Simulation summary

[DFT (PBE)] Al2GaIn2Sb5 (R3m): shear modulus (Hill average) = 22.27 GPa, Young's modulus (Hill average) = 56.86 GPa, elastic constant C11 = 74.27 GPa, elastic constant C12 = 30.39 GPa, elastic constant C13 = 22.02 GPa, elastic constant C33 = 84.75 GPa
[MACE-MPA-0 (machine-learned potential)] C3GeSi5Sn (Cm): shear modulus (Hill average) = 44.12 GPa, Young's modulus (Hill average) = 117.4 GPa, highest zone-centre vibration of the computed cell = 690.8 cm⁻¹, Poisson's ratio (Hill average) = 0.330, longitudinal speed of sound in a polycrystal = 6.475 km/s, transverse speed of sound in a polycrystal = 3.260 km/s
[SevenNet-0+D3(BJ) (machine-learned potential)] BiS3Sb3Te3 (Cm): shear modulus (Hill average) = 9.97 GPa, Young's modulus (Hill average) = 27.56 GPa, Poisson's ratio (Hill average) = 0.382
[PET-OMAD-S (machine-learned potential)] ordered Si2.5Ge0.5C2 (Cm): shear modulus (Hill average) = 68.39 GPa, Young's modulus (Hill average) = 175.3 GPa, highest zone-centre vibration of the computed cell = 934.0 cm⁻¹